First-principles data

formula	method	remark	activation barrier from the adsorbed reactant [eV]
CH3C(C)C(C)CHCHCC(ads) → CH2C(C)C(C)CHCHCC(ads) + H(ads) on the Ru(0001) surface	rev-vdW-DF2	this method missed its lab check	0.79
CH2CHCC(a) → CHCHCC(a) + H(a) on CoAl(110)-Al/Co	r2SCAN+rVV10//rev-vdW-DF2	the same calculation in rev-vdW-DF2 missed its lab check; the slab's lower magnetic state isn't used	0.18
the reaction Mo(N(CH3)2)(NH3)* → Mo(N(CH3)2)* + NH3* on Mo/N-terminated β-Mo2N(001)	rev-vdW-DF2	this method missed its lab check	0.68
H scission step SiH2OC(CH3)(CHC(CH3)(O))* → SiHOC(CH3)(CHC(CH3)(O))* + H* on the (111) facet of Cu	RPBE//rev-vdW-DF2	-	0.31